Calculated properties

compound & symmetry & case & functional & remark & result \\
\hline
tetragonal Li$_{2}$CuAsS$_{4}$ & I-42m & cadmium on the lithium site, site fraction 1/8 & r²SCAN & - & unit-cell edge length a 5.334 Å; c-axis lattice parameter 11.12 Å; average distance from the dopant site to its 4 nearest neighbors 2.519 Å; volumetric strain based on volume per atom 2.826 % \\
KFeF3 & Pm-3m & O substituting for F, 4.17% O & r²SCAN & - & unit-cell edge length a 4.095 Å; average distance from the dopant site to its 2 nearest neighbors 1.879 Å; volumetric strain based on volume per atom 0.404 % \\
tetragonal Pb$_{6}$CdTe$_{7}$ & I4/mmm & gallium on the lead site (site 2 of 3), site fraction 1/12 & r²SCAN & - & unit-cell edge length a 4.546 Å; c-axis lattice parameter 45.16 Å; average distance from the dopant site to its 6 nearest neighbors 3.196 Å; volumetric strain based on volume per atom -1.704 % \\
cubic Ir$_{7}$Si & Fm-3m & - & r²SCAN & - & unit-cell edge length a 7.648 Å \\
orthorhombic Na$_{2}$ZnGe$_{2}$Se$_{6}$ & Fmmm & lithium on the zinc site, site fraction 1/4 & r²SCAN & - & unit-cell edge length a 11.09 Å; cell parameter along the b axis 11.05 Å; c-axis lattice parameter 18.93 Å; average distance from the dopant site to its 4 nearest neighbors 2.582 Å; volumetric strain based on volume per atom -0.501 % \\
tetragonal AlB$_{2}$As$_{3}$ & I-4m2 & lead on the aluminum site, site fraction 1/9 & r²SCAN & - & unit-cell edge length a 3.568 Å; c-axis lattice parameter 15.80 Å; average distance from the dopant site to its 4 nearest neighbors 2.608 Å; volumetric strain based on volume per atom 1.368 % \\
hexagonal CaTa$_{4}$O$_{11}$ & P6$_{3}$22 & selenium on the oxygen site (site 3 of 3), site fraction 1/22 & HSE06 & - & unit-cell edge length a 6.207 Å; c-axis lattice parameter 12.44 Å; average distance from the dopant site to its 2 nearest neighbors 2.585 Å; volumetric strain based on volume per atom 2.481 % \\
orthorhombic Ta$_{5}$V$_{5}$Ge$_{6}$ & Amm2 & - & r²SCAN & - & unit-cell edge length a 5.005 Å; cell parameter along the b axis 12.86 Å; c-axis lattice parameter 7.496 Å \\
orthorhombic Cd$_{4}$S$_{3}$Se & Pmn2$_{1}$ & aluminum on the cadmium site (site 1 of 3), site fraction 1/16 & r²SCAN & - & unit-cell edge length a 8.387 Å; cell parameter along the b axis 7.251 Å; c-axis lattice parameter 6.868 Å; average distance from the dopant site to its 4 nearest neighbors 2.331 Å; volumetric strain based on volume per atom -0.433 % \\
Sn2BN & P21/m & - & GGA-PBEsol & - & unit-cell edge length a 3.334 Å; cell parameter along the b axis 3.176 Å; c-axis lattice parameter 11.95 Å; density ρ 6.953 g/cm3; average nearest-neighbour interatomic distance 2.128 Å; mean separation ⟨d⟩ between tin and its 5 closest neighbors 2.562 Å \\
tetragonal SrMoO$_{4}$ & - & ruthenium on the strontium site, site fraction 1/4 & GGA-PBEsol & - & unit-cell edge length a 5.320 Å; c-axis lattice parameter 11.51 Å; average distance from the dopant site to its 8 nearest neighbors 2.422 Å; volumetric strain based on volume per atom -5.472 % \\
tetragonal VPd$_{9}$Al$_{2}$ & P4/mmm & indium on the palladium site (site 1 of 4), site fraction 1/36 & r²SCAN & - & unit-cell edge length a 3.899 Å; c-axis lattice parameter 11.54 Å; average distance from the dopant site to its 12 nearest neighbors 2.780 Å; volumetric strain based on volume per atom 1.289 % \\
CdCoOS & - & slab cut parallel to the (100) plane, thickness t ≈ 11 Å (ordered-cell indices) & GGA-PBEsol & - & unit-cell edge length a 3.728 Å; cell parameter along the b axis 8.380 Å; average nearest-neighbour interatomic distance 2.186 Å; thickness between the outermost atoms 9.540 Å \\
trigonal Bi$_{3}$TeS$_{2}$ & P-3m1 & selenium on the sulfur site (6-fold site), site fraction 1/12 & r²SCAN+D3(BJ) & - & unit-cell edge length a 4.199 Å; average distance from the dopant site to its 6 nearest neighbors 3.047 Å; volumetric strain based on volume per atom 0.425 % \\
orthorhombic K$_{2}$NaAlP$_{2}$ & Ibam & - & r²SCAN & - & unit-cell edge length a 6.604 Å; cell parameter along the b axis 14.57 Å; c-axis lattice parameter 6.277 Å \\
monoclinic FeIr$_{2}$ & C2/m & - & GGA-PBEsol & not the ground state & unit-cell edge length a 9.641 Å; cell parameter along the b axis 2.684 Å; c-axis lattice parameter 6.244 Å; density ρ 18.71 g/cm3; average nearest-neighbour interatomic distance 2.579 Å; conventional unit cell angle β 104.7 degrees \\